Simulation summary

DFT-HSE06 gives a neutral Pd vacancy in VPt2Pd in P4/mmm (32-atom cell) a DOS within ~0.4 eV of EF of 0.513 states/eV per atom, a spin polarization near the Fermi level of 36.24 %, a total spin moment ms of the cell of 12.1 Bohr magnetons and a largest atomic spin magnetic moment of 2.034 Bohr magnetons.
DFT (LDA) predicts that the neutral Ag self-interstitial in PdAg₁₅ in No. 187 (32 atoms per supercell) has a DOS within ~0.4 eV of EF of 0.288 states/eV per atom.
WC gives a neutral Au vacancy defect in Au₄Ag₄Sn in No. 139 (27 atoms per supercell) a DOS within ~0.4 eV of EF of 0.281 states/eV per atom.
DFT-HSE06 predicts that neutral C in an interstitial position in Pd₆Sn₂P in No. 157 (27 atoms per supercell) has a DOS within ~0.4 eV of EF of 0.274 states/eV per atom.
DFT-PBEsol gives Ti₄Fe₂Ir₄Pd₂Zn₃Ga in No. 42 a DOS within ~0.4 eV of EF of 0.355 states/eV per atom and an E_mix (ref. Ti₂FeIr₂PdZn₂ and Ti₂FeIr₂PdGa₂, both P-4m2) of -4.591 meV/atom.
DFT-HSE06 predicts that a Li atom occupying a Si lattice site in NbPdSi in No. 62 (with 12.5% lithium) has a DOS within ~0.4 eV of EF of 0.396 states/eV per atom.
BEEF-vdW predicts that a Pb atom occupying an Al lattice site in La₃Al₂O₇ in No. 139 (1 in every 8 substituted) has a DOS within ~0.4 eV of EF of 0.153 states/eV per atom.
DFT-r2SCAN predicts that Nb₃GaC in No. 63 has a DOS within ~0.4 eV of EF of 0.415 states/eV per atom.
DFT-r2SCAN predicts that a neutral Ga vacancy defect (5-fold site) in Y₄FeGa₁₂ in No. 229 (34 atoms per supercell) has a DOS within ~0.4 eV of EF of 0.332 states/eV per atom, a spin polarization near the Fermi level of -12.96 % and a largest atomic spin magnetic moment of 2.664 Bohr magnetons.
mBEEF gives Au substituting for Pd in Ca2PdNi3As4 in P-4m2 (1 in 4) a DOS within ~0.4 eV of EF of 0.502 states/eV per atom.
vdW-DF3-opt2 predicts that a Sn atom occupying a Nb lattice site in ZrNbMoIr in No. 216 (with 12.5% tin) has a DOS within ~0.4 eV of EF of 0.402 states/eV per atom.
HISS gives Pd3PtSi4 in Pm a DOS within ~0.4 eV of EF of 0.196 states/eV per atom and an E_mix (ref. PtSi and PdSi, both Pnma) of -4.759 meV/atom.